With Stillinger-Weber (force field), we obtain for tetragonal Zn₃SeTe₂ (space group I-4m2) ([001] axis strained by +2.4%, remaining dimensions unchanged) an E_strain of 4.207 meV/atom and an applied uniaxial stress (σ > 0 for tension) of 2.129 GPa. Calculations on argutite (GeO₂) (uniaxial [001] strain of -1%) with PET-OMat-S+D3(BJ) (machine-learned potential) yield an E_strain of 1.201 meV/atom and an applied uniaxial stress (σ > 0 for tension) of -4.083 GPa. With DFT (PBE), we obtain for Sr3MgNb2O9 (space group P-3m1) (+0.5% uniaxial strain along [11-20]) a m_e* of 0.70 mₑ. With r2SCAN meta-GGA, we obtain for stannite CuZn₂GaSe₄ a formation energy from the elements of -0.71 eV/atom. With DFT (PBEsol), we obtain for an isolated sheet of ZrSe₂ a calculated bandgap of 0.33 eV. With DFT-LDA, we obtain for Sb2Te3 (space group R-3m) a bulk modulus of 52 GPa. Measurements on it find a bulk modulus of 44.8 GPa (single crystal). Calculations on a sheet of InGaSe2 (+1.5% biaxial strain in its plane) with DFT (PBEsol) (remark: without LO-TO splitting) yield a highest optical phonon frequency at Γ of 266 cm⁻¹. Calculations on In2FeNiO6 (space group C2/c) with r2SCAN meta-GGA yield a total magnetic moment per atom of 0.60 μB per atom. With PET-OMat-S (machine-learned potential), we obtain for hexagonal NiPt (space group P-6m2) a mean atomic volume of 13.5 Å3/atom. Calculations on TiZn₂ Laves phase (under biaxial strain of +3% in the (0001) plane) with LDA (VWN) (remark: doubtful) yield a density of states within about 0.4 eV of the Fermi energy of 1.113 states/eV per atom. Calculations on ScAlB2N4 (space group P3m1) with rev-vdW-DF2 yield a formation energy from the elements of -0.70 eV/atom. Calculations on tetragonal Li₂ZnCdP₂ (space group P-4m2) ([100] axis strained by +2%, remaining dimensions unchanged) with CHGNet 0.3.0 (machine-learned potential) yield an E_strain of 1.568 meV/atom and an applied uniaxial stress (σ > 0 for tension) of 1.377 GPa. With DFT (PBEsol), we obtain for tetragonal Cd₂ZnN₂ (space group I4/mmm) (uniaxial [110] strain of -1.5%) a density of states within about 0.2 eV of the Fermi energy of 0.096 states/eV per atom, an E_strain of 0.818 meV/atom and an applied uniaxial stress (σ > 0 for tension) of -1.209 GPa. With DFT (PBEsol), we obtain for Al2InGaO6 (space group P-6m2) a lowest ω_opt(Γ) (< 0 if imaginary) of -207.8 cm⁻¹. Calculations on Mg2NCl (space group R-3m) (+4.5% shear strain between [11-20] and [1-100]) with DFT-LDA yield an E_strain of 7.934 meV/atom and a shear stress τ of 4.125 GPa. Calculations on rhombohedral AgAlSSe (space group R3m) (under biaxial strain of -3% in the (0001) plane) with DFT (PBE) yield a lattice strain perpendicular to the (0001) planes of 2.898 %.